1. CO2 on 1 ML fcc-site H preadsorbed on Ru(0001), adsorbed as the whole molecule, 0.99 per square nanometre: r2SCAN+rVV10 shortest nonbonded distance from adsorbate O to surface Ru 3.69 Å, largest change in C-O bond length on adsorption 0.001 Å
2. α-quartz SiO2 in P3221, P on Si's site next to a vacancy of O, charge +1, atom: Si with 3 O at 1.59 to 1.61 Å and 1 P at 2.42 Å, 1.2 Å from the defect: HSE06 ΔSCF on r2SCAN geometries (remark: such values missed their lab check; the frozen core may make Si's shifts 10 to 20% too large) core-level Si 2p binding-energy shift (relative to the perfect crystal) 1.19 eV
3. Si0.5Ge0.5(100), with OH on each dimer's Si and H on its Ge, on alternate sides of the row, recoil ejection of GeH from the surface, kick along the outward normal to the group GeH as a whole, which has 1 Ge-Ge and 2 Ge-Si bonds to the surface and whose Ge lies 2.12 Å below the highest atom, 1.22 nm² cell at 0 K: PBEsol on r2SCAN geometries (remark: not checked against measurements) frozen-atom removal energy (to take neutral GeH far away with every atom frozen) 6.01 eV
4. (2×1) Si(001) with H termination everywhere else, band of the twist of BH2 bonded to Ge and Si (one mode per cell) at the reacting site after the step BH3(g) → BH2* + H* (at the two atoms of one dimer (bare Si and bare Ge)), 2.4 nm² per periodic cell: r2SCAN+rVV10 (remark: the product may have lower forms) harmonic wavenumber 692 cm-1, harmonic wavenumber with D in place of H 504 cm-1
5. a-InGaZnO4 at a low density of 5.24 g/cm³, H atom (of a hydroxyl; nearest O at 0.982 and 1.77 Å; its O has In at 2.20 Å (which has 6 O), In at 2.22 Å (6 O), In at 2.22 Å (6 O)) at interstitial H (charge +1; as a hydroxyl; nearest metals Zn at 2.4 Å, Zn at 2.4 Å, In at 2.7 Å, In at 2.7 Å and In at 2.7 Å): LAK on r2SCAN geometries (remark: such values missed their lab check, which had only other elements; a learned potential made the glass) quadrupole coupling C_Q of ²H 0.232 MHz, field-gradient asymmetry η 0.05
6. amorphous In-Zn oxide (In:Zn = 1:5), O atom (neighbours Zn at 1.90 Å (which has 4 O), Zn at 1.92 Å (4 O), Zn at 1.96 Å (4 O), In at 2.22 Å (5 O)), defect-free, quenched sample 1: r2SCAN ΔSCF (remark: not checked against measurements; a learned potential made the glass) core-level O 1s binding-energy shift (relative to its element's mean in the defect-free film) 0.65 eV
7. the reaction H2O2* → 2 OH* on Cu(111): RPBE//rev-vdW-DF2 activation barrier from the adsorbed reactant 0.20 eV, energy of the transition state relative to the gas-phase reactant 0.27 eV
8. sulfur impurity at the CSL Σ9 (221)[1-10] symmetric tilt boundary in fcc rhodium, site of lowest segregation energy, one solute atom per 0.87 nm²: r2SCAN shortest S-Rh distance from the solute 2.20 Å, Bader charge of the S solute -0.33 e, Voronoi volume of the S solute 11.2 Å³
9. the gas-phase dissociation IrCp(OH2) → Ir(OH2) + Cp: PBE0-D3(BJ)//ωB97X-D3(BJ) (remark: not checked against measurements; includes a large, rough spin-orbit shift; a ground state's spin is unsure) bond dissociation energy at 0 K 3.49 eV
10. a free-standing (110) film of 8 cation layers cut from polar orthorhombic (Pca21) HfO2, polar axis c, with 3 HCl taken up on each face per 36 Å² cell: LDA on r2SCAN+rVV10 geometries (remark: not checked against measurements; some molecules are loosely bound and turn easily; sensitive to the arrangement of H) magnitude of the difference between its faces' vacuum levels 0.18 eV
11. hydroxylated monoclinic ZrO2 (-111) surface with a bridging OH density of 4.5 nm⁻², reaction O-H* + HfCp(NMe2)3 → O-Hf(C5H5)(NMe2)2* + HNMe2 (HfCp(NMe2)3 = (cyclopentadienyl)tris(dimethylamido)hafnium), surface cell area 1.33 nm², p = 10 Pa: transition-state theory on rev-vdW-DF2//r2SCAN+rVV10 (remark: this method missed its lab check on sticking probabilities; a lower, reacted state exists; includes a rearrangement of the surface) log10 of the net rate per site in s⁻¹, ignoring competing reactions (150 °C) 3.4, log10 of the net rate per site in s⁻¹, ignoring competing reactions (250 °C) 1.7, log10 of the net rate per site in s⁻¹, ignoring competing reactions (350 °C) 0.5, log10 of the net rate per site in s⁻¹, ignoring competing reactions (450 °C) -0.3
12. amorphous In-Ga-O with In:Ga = 1:1, O atom (bonded to 1 In and 2 Ga; 2.82 Å from the defect) at an O vacancy (charge 0; the missing O was bonded to 3 In and 1 Ga; nearest metals Ga at 1.7 Å, In at 2.0 Å, In at 2.5 Å, In at 2.7 Å and In at 3.2 Å): HSE06 on r2SCAN geometries (remark: such values missed their lab check; a learned potential made the glass; it may ionize in a larger cell) quadrupole coupling C_Q of ¹⁷O 4.08 MHz
13. β-ZrF4(100) slab, reaction Zr* + F* + Sn(acac)2(g) → Zr(acac)* + SnF(acac)(g) at a top Zr atom (originally bonded to 6 F), 1.54 nm² slab cell: HSE06-D3(BJ)//r2SCAN+rVV10 (remark: not checked against measurements) reaction energy of the ligand's uptake -1.32 eV
14. theta-tantalum nitride, Vac_Ta–Ge_Ta complex, most stable configuration on the diffusion path: r2SCAN (remark: a rival form or path lies close; not checked against measurements) lowest principal value of the elastic dipole (positive if it expands the crystal) -11.6 eV, middle principal value of the elastic dipole (positive if it expands the crystal) -2.2 eV, highest principal value of the elastic dipole (positive if it expands the crystal) -2.2 eV
15. Si-Ge bond-breaking step in wet etching of SiGe (modeled by the Si(GeH3)(OH)2-GeH3 cluster) by liquid water, neat H₂O, associative path, 3 added explicit H₂O: DLPNO-CCSD(T)/CBS//B3LYP-D4 plus ωB97M-V/SMD solvation (remark: this method missed its lab check) Gibbs energy of the reactant complex relative to the separated reactants (25 °C) 13.1 kJ/mol, Gibbs energy of the first intermediate relative to the separated reactants (adduct, 25 °C) 81.6 kJ/mol, Gibbs energy of the second transition state relative to the separated reactants (Si-Ge breaks, 25 °C) 87.6 kJ/mol, Gibbs energy of the second intermediate relative to the separated reactants (with the bond broken and a new group on the center, 25 °C) 63.6 kJ/mol, Gibbs energy of the product complex relative to the separated reactants (25 °C) -72.4 kJ/mol
16. Al-terminated Al3Ta(110) with one Al atom in the surface plane replaced by Hf: BEEF-vdW on rescaled rev-vdW-DF2 geometries (remark: the same calculation in rev-vdW-DF2 missed its lab check on pure metals) substitution energy (Hf taken from solid Hf, Al returned to solid Al) 1.31 eV, segregation energy (from the like site 5.3 Å deep, negative if this site is favored) 0.03 eV
17. monoclinic P21/c phase of Hf0.5Zr0.5O2 with 6.25 cat.% Y, a compensating O-vacancy site fraction of 1.56% and an uncompensated one of 3.12%, fully relaxed, single Hf15Zr15Y2O61 SQS: r2SCAN+rVV10 (remark: an electronic state is unsure) monoclinic angle 99.0 degrees, volume per cation site 34.96 Å³
18. thiophene adsorbed on β-Si3N4(0001) with 6.0 F and 6.0 NH per nm², adsorbed as the whole molecule, 0.67 per square nanometre: r2SCAN+rVV10 deformation energy of the surface 0.01 eV, deformation energy of the adsorbate 0.00 eV, interaction energy of the deformed adsorbate and surface -0.50 eV, nonlocal dispersion term of the adsorption energy -0.28 eV
19. amorphous In-Ga-Zn oxide (In:Ga:Zn = 5:1:3), O atom (bonded to 2 In, 1 Ga and 1 Zn; 3.12 Å from the defect) at an O vacancy (charge 0; the missing O was bonded to 2 In and 2 Zn; nearest metals Zn at 1.7 Å, Zn at 1.8 Å, In at 2.4 Å, In at 2.7 Å and Zn at 2.7 Å): r2SCAN (remark: such values missed their lab check; a learned potential made the glass) quadrupole coupling C_Q of ¹⁷O -3.57 MHz, field-gradient asymmetry η 0.47
20. gaseous Co(NH2), name: amidocobalt: B2GP-PLYP-D3(BJ)//ωB97X-D3(BJ) (remark: not checked against measurements) vertical ionization energy 7.28 eV, adiabatic ionization energy 7.12 eV, vertical electron affinity 0.97 eV, adiabatic electron affinity 1.04 eV, anion vertical detachment energy 1.05 eV
21. hydrogenated amorphous silicon carbonitride (SiCN:H) with 39% H (modelled as Si36N22C28H54), reaction Si-CH3 + H2O → Si-OH + CH4 of one molecule with one Si-CH3 bond, at one 1.87 Å bond picked as typical, with the attacked Si bonded to 1 H and 3 C, and the leaving C to 3 H and 1 Si at angles of 105°, 113° and 114° to the bond: transition-state theory on r2SCAN+rVV10 (remark: not checked against measurements; the glass is a bond-switching model; no tunnelling or back reaction) log10 of the prefactor in s⁻¹ (including the zero-point term, 25 °C) 13.5, log10 of the rate constant in s⁻¹ (once the molecule is beside the bond, 400 °C) -5.8, log10 of the rate per bond in s⁻¹ (in equilibrium with the gas at 1 bar, 400 °C) -9.3, log10 of the prefactor in s⁻¹ (including the zero-point term, 400 °C) 12.2, log10 of the rate constant in s⁻¹ (once the molecule is beside the bond, 900 °C) 1.5, log10 of the rate per bond in s⁻¹ (in equilibrium with the gas at 1 bar, 900 °C) -3.0
22. gas-phase reaction CH3CH2SH + SiH(NH2)3 → H2 + Si(NH2)3(SCH2CH3), second reactant: a molecular model of a hydride on nitride; surface modeled: silicon nitride: ωB97M-V//ωB97X-D3(BJ) Eckart tunneling factor at the highest transition state (100 °C) 2, Eckart tunneling factor at the highest transition state (200 °C) 1.5, Eckart tunneling factor at the highest transition state (300 °C) 1.3, Eckart tunneling factor at the highest transition state (400 °C) 1.2
23. the reaction CH2C(O)O* + O* → CHC(O)O* + OH* on Mo(110): harmonic transition-state theory on r2SCAN+rVV10//rev-vdW-DF2 (remark: the same calculation in rev-vdW-DF2 missed its lab check on barriers) log10 of the forward rate constant in s⁻¹ (200 °C, per site at unit coverages) -3.8, log10 of the forward rate constant in s⁻¹ (300 °C, per site at unit coverages) -0.9, log10 of the forward rate constant in s⁻¹ (400 °C, per site at unit coverages) 1.1, log10 of the backward rate constant in s⁻¹ (300 °C, per site at unit coverages) 8.6
24. gas-phase dissociative electron attachment e⁻ + InMe(NH3) → In(NH3) + CH3⁻: ωB97M-V//ωB97X-D3(BJ) (remark: not checked against measurements) thermochemical threshold energy at 0 K 2.25 eV
25. silicon–carbon bond cleavage by the F⁻ ion in water for SiC or SiCO modeled as the cluster Si(OH)F2-CH2SiH3, 3 extra explicit H2O, [etchant] = 1 M, associative pathway: ωB97M-V/C-PCM//B3LYP-D4 (remark: this method missed its lab check) Gibbs energy of the reactant complex relative to the separated reactants (25 °C) 11.3 kJ/mol, Gibbs energy of the first transition state relative to the separated reactants (Si-F forms, 25 °C) 23.2 kJ/mol, Gibbs energy of the intermediate relative to the separated reactants (adduct, 25 °C) -3.3 kJ/mol, Gibbs energy of the second transition state relative to the separated reactants (Si-O forms, Si-C breaks and H transfer, 25 °C) 128.3 kJ/mol, Gibbs energy of the product complex relative to the separated reactants (25 °C) -96.2 kJ/mol
26. free pair of neutral carbon and tantalum atoms, lowest electronic state found, unrestricted calculation: scalar-relativistic r2SCAN expectation value of S² (1.1 Å apart) 1.22, expectation value of S² (1.2 Å apart) 1.03, expectation value of S² (1.3 Å apart) 0.97, expectation value of S² (1.4 Å apart) 1.04, expectation value of S² (1.5 Å apart) 1.22
27. thermal ALD of IrSi on Si-terminated IrSi(011) (axes b < a < c) from IrF6, then SiHCl3, then H2, doses: 10 Pa for 2 s then 100 Pa for 10 s then 100 Pa for 10 s, with 5 s purges: a mean-field microkinetic model on rev-vdW-DF2 (worse than guessing on published processes) (remark: this model missed its lab check; saturation is unsure, as dense layers rebuild the surface; no growth of IrSi; that may be false, as this functional puts deposition too far uphill) net Ir growth per cycle (100 °C) 0.00 atoms/nm², net Si growth per cycle (100 °C) 0.00 atoms/nm²
28. gas-phase reaction Ge(dmamp)2 + H2O → Ge(OH)(dmamp) + Hdmamp, dmamp: 1-dimethylamino-2-methyl-2-propoxo: PBE0-D3(BJ) (remark: not checked against measurements) reaction enthalpy at 298 K 18.1 kJ/mol, reaction entropy at 298 K and 1 bar 52 J/(mol K)
29. gas-phase ligand exchange Cu(Me-amd) + Si2H6 → CuH + CH3NC(CH3)N(CH3)SiH2SiH3, Me-amd: N,N'-dimethylacetamidinate: r2SCAN-D4//ωB97X-D3(BJ) (remark: not checked against measurements; the saddle lies below the separated products) activation enthalpy at 298 K (from separated reactants, singlet path) -104.8 kJ/mol
30. 4H-silicon carbide in P63mc, Fe_Si defect, 4H structure, h site of the Si sublattice, 1e20 uncharged defects per cm³, mean over all directions: HSE06 (partly with r2SCAN force constants) + T-matrix and Boltzmann transport (remark: the same calculation in r2SCAN missed its lab check; from a small supercell, whose images affect the defect strongly) lattice thermal conductivity at 300 K (free paths limited by boundaries to 20 nm) 26.7 W/(m K), lattice thermal conductivity at 300 K (free paths limited by boundaries to 100 nm) 60.8 W/(m K), lattice thermal conductivity at 300 K (free paths limited by boundaries to 1000 nm) 126 W/(m K)
31. hexagonal SiC (4H, P6₃mc) with 1.0×10²¹ As atoms/cm³ occupying 2.08% of the Si positions, charge-neutral periodic doping, quasicubic site bonded to 4 carbon atoms, cell fixed to the undoped r2SCAN lattice, dopant site symmetry 3m, no spin-orbit interaction: r2SCAN (remark: not checked against measurements; another form is close in energy, and other methods may prefer it) Fermi level above the conduction band edge 0.315 eV
32. reaction of [TaO(OH)3(H2O)2] with H4SiO4 in water to give [Ta(H3SiO4)(OH)4(H2O)] and H2O, ligand, in any protonation state: silicate: LC-ωPBE-D3(BJ)/SMD//B3LYP-D4 with no outer waters (remark: not checked against measurements, and ωB97M-V/SMD's mean absolute error on binding constants is 8.1 log units) log10 of the equilibrium constant at 25 °C 5.5